compound; method; remark; result
TaB2 (10-11) [P6/mmm]/GdVO4 (110) [I4_1/amd]; r²SCAN+rVV10; this method failed a lab check: work of separation; work of separation 1.16 J/m²
Fd-3m Ge(111) on P63/mmc Sc2O2S(0001); r²SCAN+rVV10; -; "work of separation 0.69 J/m²; shortest distance across 1.98 Å; interface dipole 0.77 eV"
ZrO2 (001) [P4_2/nmc]/SrCeN2 (10-14) [R-3m]; r²SCAN+rVV10; -; "work of separation 1.41 J/m²; shortest distance across 2.32 Å; interface dipole 2.69 eV"
Sb2Te3 (0001) [R-3m]/CaP (10-10) [P-62m]; r²SCAN+rVV10; -; "work of separation 0.71 J/m²; shortest distance across 3.06 Å; interface dipole 1.30 eV"
TaB2 (0001) [P6/mmm]/Cu3VSe4 (110) [P-43m]; r²SCAN+rVV10; this method failed a lab check: work of separation; work of separation 2.54 J/m²
Fd-3m Ca2Ta2O7(100) on P42/nmc ZrO2(001); r²SCAN+rVV10; -; "work of separation 1.49 J/m²; shortest distance across 2.09 Å; interface dipole 0.65 eV"
fluorite-structured PbF2 (110)/Tl (0001) interface; r²SCAN+rVV10; this method failed a lab check: a work of adhesion's change between two substrates; "work of separation 0.36 J/m²; work of adhesion (at most twice the metal's surface energy) 0.36 J/m²; contact angle 103 degrees"
LaYO3 (100) [Pnma]/AlInAs2 (112) [P-4m2] [zincblende (110)]; r²SCAN+rVV10; -; "work of separation 1.66 J/m²; shortest distance across 1.76 Å; interface dipole -1.22 eV"
MoS2 (0001) [P6_3/mmc]/B2O3 (01-11) [P3_121]; r²SCAN+rVV10; -; "work of separation 0.26 J/m²; shortest distance across 2.97 Å; interface dipole 0.03 eV"
NdGa2 (10-11) [P6/mmm]/BAs (110) [F-43m]; r²SCAN+rVV10; this method failed a lab check: work of separation; work of separation 1.60 J/m²
P4/mmm NbRu(101) on Pm-3m KMgF3(100); r²SCAN+rVV10; this method failed a lab check: work of separation; work of separation 0.84 J/m²
NaMgF3 (010) [Pnma]/ZnSiAs2 (100) [I-42d]; r²SCAN+rVV10; -; "work of separation 0.25 J/m²; shortest distance across 2.80 Å; interface dipole 0.56 eV"
F-43m InSb(110) on Pnnm In4Te3(010); r²SCAN+rVV10; -; "work of separation 0.36 J/m²; shortest distance across 3.00 Å; interface dipole 0.23 eV"
F-43m SiGe(110) on Amm2 BaTiO3(010); r²SCAN+rVV10; -; "work of separation 1.71 J/m²; shortest distance across 1.70 Å; interface dipole 1.53 eV"
Nb2C (011) [Pnma]/MoC (10-10) [P-6m2]; r²SCAN+rVV10; -; "work of separation 3.68 J/m²; shortest distance across 1.51 Å; contact potential -1.47 eV"
TaRuSb (110) [F-43m]/GeS (100) [Pnma]; r²SCAN+rVV10; -; "work of separation 1.29 J/m²; shortest distance across 2.41 Å; interface dipole 0.20 eV"